Ba3CuSb2O9 (space group C2/m, #12) | r2SCAN+U | electrons per atom (filled shells, Ba 5p) 5.9 | band centre from the valence band top (filled shells, Ba 5p) -10.32 eV | electrons per atom (filled shells, Cu 3d) 9.1 | band centre from the valence band top (filled shells, Cu 3d) -3.58 eV | electrons per atom (filled shells, Sb 5s) 0.7 | band centre from the valence band top (filled shells, Sb 5s) -8.19 eV
CeNi4B (space group P6/mmm) | r2SCAN | electrons per atom (filled shells, Ce 5d) 2.7 | band centre from the Fermi level (filled shells, Ce 5d) -3.21 eV | electrons per atom (filled shells, Ce 4f) 1.1 | band centre from the Fermi level (filled shells, Ce 4f) -1.21 eV | electrons per atom (filled shells, Ni 3d) 8.8 | band centre from the Fermi level (filled shells, Ni 3d) -2.33 eV
RbPdPaS3 (space group Cmcm, #63) | r2SCAN+rVV10 | electrons per atom (filled shells, Rb 4p) 6.0 | band centre from the valence band top (filled shells, Rb 4p) -11.18 eV | electrons per atom (filled shells, Pd 4d) 9.1 | band centre from the valence band top (filled shells, Pd 4d) -2.49 eV | electrons per atom (filled shells, Pa 6d) 2.8 | electrons per atom (filled shells, Pa 5f) 1.7
CsScGeS4 (space group P21/m, #11) | r2SCAN+rVV10 | electrons per atom (filled shells, Cs 5p) 6.0 | band centre from the valence band top (filled shells, Cs 5p) -7.92 eV | electrons per atom (filled shells, Sc 3d) 1.5 | electrons per atom (filled shells, Ge 4s) 1.2 | band centre from the valence band top (filled shells, Ge 4s) -10.20 eV | electrons per atom (filled shells, Ge 4p) 2.2
Ag3NiSb3S8 (space group R-3m, #166) | r2SCAN | electrons per atom (filled shells, Ag 4d) 9.8 | band centre from the Fermi level (filled shells, Ag 4d) -3.98 eV | electrons per atom (filled shells, Ni 3d) 8.4 | band centre from the Fermi level (filled shells, Ni 3d) -2.57 eV | electrons per atom (filled shells, Sb 5s) 1.8 | band centre from the Fermi level (filled shells, Sb 5s) -8.98 eV
Eu2YTaO6 (space group P21/c, #14) | r2SCAN | electrons per atom (filled shells, Eu 5d) 0.8 | band centre from the valence band top (filled shells, Eu 5d) -5.85 eV | electrons per atom (filled shells, Eu 4f) 6.9 | band centre from the valence band top (filled shells, Eu 4f) -0.08 eV | electrons per atom (filled shells, Y 4d) 1.2 | band centre from the valence band top (filled shells, Y 4d) -6.09 eV
HfZrCo (space group Ima2) | r2SCAN | electrons per atom (filled shells, Hf 5d) 3.1 | band centre from the Fermi level (filled shells, Hf 5d) -1.85 eV | electrons per atom (filled shells, Zr 4d) 3.1 | band centre from the Fermi level (filled shells, Zr 4d) -1.84 eV | electrons per atom (filled shells, Co 3d) 7.8 | band centre from the Fermi level (filled shells, Co 3d) -2.16 eV
Nb2O5 (niobia) (space group P212121, #19) | r2SCAN | electrons per atom (filled shells, Nb 4d) 2.5 | band centre from the valence band top (filled shells, Nb 4d) -3.46 eV | electrons per atom (filled shells, O 2p) 4.8 | band centre from the valence band top (filled shells, O 2p) -2.15 eV
YBSe3 (space group P21/c, #14) | r2SCAN | electrons per atom (filled shells, Y 4d) 1.7 | electrons per atom (filled shells, B 2p) 2.3 | electrons per atom (filled shells, Se 4p) 4.4 | band centre from the valence band top (filled shells, Se 4p) -2.47 eV
KNpTaO6 (space group Imma, #74) | r2SCAN+U | electrons per atom (filled shells, K 3p) 6.0 | band centre from the valence band top (filled shells, K 3p) -12.45 eV | electrons per atom (filled shells, Np 6d) 1.6 | band centre from the valence band top (filled shells, Np 6d) -3.27 eV | electrons per atom (filled shells, Np 5f) 3.5 | band centre from the valence band top (filled shells, Np 5f) -1.48 eV
TlInSiS4 (space group Pnma, #62) | r2SCAN+rVV10 | electrons per atom (filled shells, Tl 6s) 1.9 | band centre from the valence band top (filled shells, Tl 6s) -3.85 eV | electrons per atom (filled shells, Tl 6p) 0.7 | electrons per atom (filled shells, In 5s) 0.9 | band centre from the valence band top (filled shells, In 5s) -6.00 eV | electrons per atom (filled shells, In 5p) 1.6
CaSc2Pd3 (space group P4/mmm, #123) | r2SCAN | electrons per atom (filled shells, Sc 3d) 1.7 | band centre from the Fermi level (filled shells, Sc 3d) -2.48 eV | electrons per atom (filled shells, Pd 4d) 9.4 | band centre from the Fermi level (filled shells, Pd 4d) -3.45 eV
Y3In2Al (space group P4/mmm, #123) | r2SCAN | electrons per atom (filled shells, Y 4d) 2.2 | band centre from the Fermi level (filled shells, Y 4d) -2.12 eV | electrons per atom (filled shells, In 5s) 1.2 | band centre from the Fermi level (filled shells, In 5s) -6.00 eV | electrons per atom (filled shells, In 5p) 2.2 | band centre from the Fermi level (filled shells, In 5p) -2.33 eV
CsTiPo2 (space group C2/c, #15) | r2SCAN+rVV10 | electrons per atom (filled shells, Cs 5p) 6.0 | band centre from the valence band top (filled shells, Cs 5p) -8.95 eV | electrons per atom (filled shells, Ti 3d) 2.8 | band centre from the valence band top (filled shells, Ti 3d) -1.26 eV | electrons per atom (filled shells, Po 6p) 4.7 | band centre from the valence band top (filled shells, Po 6p) -1.91 eV
MnNi9Sb2 (space group P4/mmm, #123) | r2SCAN | electrons per atom (filled shells, Mn 3d) 5.6 | band centre from the Fermi level (filled shells, Mn 3d) -2.81 eV | electrons per atom (filled shells, Ni 3d) 8.9 | band centre from the Fermi level (filled shells, Ni 3d) -2.15 eV | electrons per atom (filled shells, Sb 5s) 1.6 | band centre from the Fermi level (filled shells, Sb 5s) -11.07 eV
Lu(SeO3)F (space group P21/m, #11) | r2SCAN | electrons per atom (filled shells, Lu 5d) 1.1 | band centre from the valence band top (filled shells, Lu 5d) -3.68 eV | electrons per atom (filled shells, Lu 4f) 14 | band centre from the valence band top (filled shells, Lu 4f) -1.93 eV | electrons per atom (filled shells, Se 4p) 2.1 | band centre from the valence band top (filled shells, Se 4p) -4.79 eV
Y2Pt9Bi (space group P4/mmm, #123) | r2SCAN | electrons per atom (filled shells, Y 4d) 2.2 | band centre from the Fermi level (filled shells, Y 4d) -3.53 eV | electrons per atom (filled shells, Pt 5d) 9.0 | band centre from the Fermi level (filled shells, Pt 5d) -3.13 eV | electrons per atom (filled shells, Bi 6s) 1.8 | band centre from the Fermi level (filled shells, Bi 6s) -11.52 eV
Ti2CrSi6 (space group C222) | r2SCAN | electrons per atom (filled shells, Ti 3d) 3.2 | band centre from the Fermi level (filled shells, Ti 3d) -2.06 eV | electrons per atom (filled shells, Cr 3d) 5.5 | band centre from the Fermi level (filled shells, Cr 3d) -2.04 eV | electrons per atom (filled shells, Si 3p) 2.8 | band centre from the Fermi level (filled shells, Si 3p) -4.42 eV
Zr2NbIr9 (space group P4/mmm, #123) | r2SCAN | electrons per atom (filled shells, Zr 4d) 3.1 | band centre from the Fermi level (filled shells, Zr 4d) -3.28 eV | electrons per atom (filled shells, Nb 4d) 4.1 | band centre from the Fermi level (filled shells, Nb 4d) -3.54 eV | electrons per atom (filled shells, Ir 5d) 7.9 | band centre from the Fermi level (filled shells, Ir 5d) -3.17 eV
VCoIr2 (space group P4/mmm, #123) | r2SCAN | electrons per atom (filled shells, V 3d) 3.9 | band centre from the Fermi level (filled shells, V 3d) -2.78 eV | electrons per atom (filled shells, Co 3d) 7.7 | band centre from the Fermi level (filled shells, Co 3d) -2.31 eV | electrons per atom (filled shells, Ir 5d) 7.9 | band centre from the Fermi level (filled shells, Ir 5d) -3.76 eV
Rb2MnCl4F2 (space group I4/mmm, #139) | r2SCAN+U+rVV10 | electrons per atom (filled shells, Rb 4p) 6.0 | band centre from the valence band top (filled shells, Rb 4p) -8.50 eV | electrons per atom (filled shells, Mn 3d) 4.9 | band centre from the valence band top (filled shells, Mn 3d) -4.07 eV | electrons per atom (filled shells, Cl 3p) 5.5 | band centre from the valence band top (filled shells, Cl 3p) -1.64 eV
Rb2TiI4Br2 (space group C2/m, #12) | r2SCAN+rVV10 | electrons per atom (filled shells, Br 4p) 5.4 | band centre from the valence band top (filled shells, Br 4p) -2.25 eV
Y3CTe2 (space group Immm, #71) | r2SCAN+rVV10 | electrons per atom (filled shells, Y 4d) 2.0 | electrons per atom (filled shells, C 2p) 3.4 | band centre from the Fermi level (filled shells, C 2p) -2.07 eV | electrons per atom (filled shells, Te 5s) 1.6 | band centre from the Fermi level (filled shells, Te 5s) -12.33 eV | electrons per atom (filled shells, Te 5p) 4.5
SrLa2In9 (space group P4/mmm, #123) | r2SCAN | electrons per atom (filled shells, La 5d) 2.5 | band centre from the Fermi level (filled shells, La 5d) -2.08 eV | electrons per atom (filled shells, La 4f) 0.1 | band centre from the Fermi level (filled shells, La 4f) -1.19 eV | electrons per atom (filled shells, In 5s) 1.2 | band centre from the Fermi level (filled shells, In 5s) -5.06 eV